DFT results

## CrS6V2 [P-31m, No. 162]
rVV10 results
formation energy: -0.89 eV per atom